DFT results

- the gas-phase insertion SnCl2 + SiHCl → Sn(SiHCl2)Cl: ωB97X-D3(BJ) Sn-Cl distance (reacting bond in the first reactant) 2.35 Å, Sn-Cl Mayer bond order (reacting bond in the first reactant) 1.01, Hirshfeld charge on the Sn in the first reactant 0.49 e
- the transition state of the gas-phase ligand exchange SnHCl3 + BH3 → SnH2Cl2 + BH2Cl, singlet path: ωB97X-D3(BJ) Sn-Cl distance (breaking bond) 2.51 Å, Sn-Cl Mayer bond order (breaking bond) 0.53, B-H distance (breaking bond) 1.27 Å, B-H Mayer bond order (breaking bond) 0.62, Sn-H distance (forming bond) 1.96 Å, Sn-H Mayer bond order (forming bond) 0.33